{"compound": "ordered Zr0.75Ti0.25Pd3", "space_group": "P-3m1, trigonal", "method": "r²SCAN", "average volume per atom [A^3/atom]": 16}
{"compound": "Mn2RhSe4", "space_group": "P1, triclinic", "method": "r2SCAN+rVV10", "density of states within about 0.4 eV of the Fermi energy [states/eV per atom]": 0.383, "spin polarisation near the Fermi level [%]": -32.80, "largest single-site spin moment (m_max) [μB]": 4.293}
{"compound": "Au2AgInSb (11-20)", "space_group": "P3m1, trigonal", "system": "4.3 Å slab", "method": "r2SCAN+SOC", "calculated Eg [eV]": 0.0}
{"compound": "BaRuPtO6 (11-20)", "space_group": "P312, trigonal", "system": "7.9 Å slab", "method": "HSE06", "calculated Eg [eV]": 1.4}
{"compound": "Mn3Al10", "space_group": "P6_3/mmc, hexagonal", "system": "Co-on-Mn substitution, 1 out of 6", "method": "r²SCAN", "density of states within about 0.4 eV of the Fermi energy [states/eV per atom]": 0.380, "spin polarisation near the Fermi level [%]": -15.79, "net magnetic moment of the simulation cell (spin only) [μB]": 9.549, "largest single-site spin moment (m_max) [μB]": 2.212}
{"compound": "Hf4CuGa", "space_group": "P4/mcc, tetragonal", "method": "PBEsol", "remark": "without LO-TO splitting", "highest Γ-point phonon frequency [cm⁻¹]": 257}
{"compound": "Zn2MnPN4", "space_group": "Fmm2, orthorhombic", "method": "r²SCAN", "largest single-site spin moment (m_max) [μB]": 3.470}
{"compound": "titanite-type CaGe2O5", "space_group": "C2/c, monoclinic", "system": "Co-on-Ge substitution (6-fold site), 1 out of 8", "method": "PBEsol", "net magnetic moment of the simulation cell (spin only) [μB]": 1, "largest single-site spin moment (m_max) [μB]": 0.601}
{"compound": "Sc2RuZn4", "space_group": "P4/nmm, tetragonal", "method": "rVV10", "density of states within about 0.4 eV of the Fermi energy [states/eV per atom]": 0.313}
{"compound": "TiWB2 (110)", "space_group": "Amm2, orthorhombic", "system": "6.6 Å slab", "method": "r²SCAN", "remark": "doubtful: it includes the strain energy of another functional's geometry", "E_surf [J/m²]": 3.3}
{"compound": "TaW4Mo5", "space_group": "P4/mmm, tetragonal", "method": "HSE06", "remark": "doubtful: it includes the strain energy of another functional's geometry", "enthalpy of formation [eV per atom]": -0.1}
{"compound": "cadmium metastannate (CdSnO3)", "space_group": "P2_1/m, monoclinic", "system": "(010) slab, 8.1 Å slab", "method": "r²SCAN", "electron affinity [eV]": 4.8}